Q: What does r²SCAN+rVV10 give for K2PbSn2Se4 [C2/m] (remark: doubtful: it includes the strain energy of another functional's geometry)?
A: The formation energy is -0.8 eV/atom.

Task: estimate the DFT (LDA) result for monoclinic Cu2In2Sb [C2/m, #12] (remark: doubtful: it includes the strain energy of another functional's geometry).
Answer: formation energy 0.1 eV/atom

Task: estimate the PET-OMAD-S (machine-learned potential) result for trigonal NbVInC [P-3m1, #164].
Answer: formation energy -0.5 eV/atom

Q: What does DFT-PBEsol give for Hf4Ti2PdSb [Pm]?
A: The formation energy is -0.3 eV/atom.

Task: estimate the DFT (LDA) result for tetragonal Mg5Sc4 [I4/mmm, #139].
Answer: formation energy 0.0 eV/atom

Task: estimate the DFT-r2SCAN result for monoclinic HfPdSi [P21/m, #11].
Answer: formation energy -1.0 eV/atom

Q: What does DFT-r2SCAN give for monoclinic ordered InAs0.375Sb0.625 [Cm, #8]?
A: The formation energy is -0.3 eV/atom.

Task: estimate the DFT-r2SCAN result for rhombohedral RhCo5Ni [R3m, #160].
Answer: formation energy 0.0 eV/atom

Task: estimate the DFT-HSE06 result for monoclinic TiSbP3 [Pm, #6].
Answer: formation energy -0.2 eV/atom

Q: What does DFT-r2SCAN give for tetragonal Y2Rh4AlGe3 [P-4m2, #115]?
A: The formation energy is -1.0 eV/atom.

Task: estimate the r²SCAN+SOC result for Hf2ZnC [P63/mmc] (remark: doubtful: it includes the strain energy of another functional's geometry).
Answer: formation energy -0.6 eV/atom

Q: What does DFT-r2SCAN give for monoclinic Ba3Mg3Au6Zn2Cd [C2, #5]?
A: The formation energy is -0.6 eV/atom.

Task: estimate the DFT-r2SCAN result for tetragonal RhPt2Cu5 [I4/mmm, #139].
Answer: formation energy -0.1 eV/atom

Task: estimate the mBEEF result for rhombohedral LaFe2Si [R3m, #160] (remark: doubtful: it includes the strain energy of another functional's geometry).
Answer: formation energy -0.3 eV/atom

Q: What does r²SCAN+SOC give for rhombohedral Mg8ScPt6 [R-3, #148] (remark: doubtful: it includes the strain energy of another functional's geometry)?
A: The formation energy is -0.8 eV/atom.

Q: What does PET-OMat-S (machine-learned potential) give for monoclinic CoPt7Ge4 [Pm, #6]?
A: The formation energy is -0.3 eV/atom.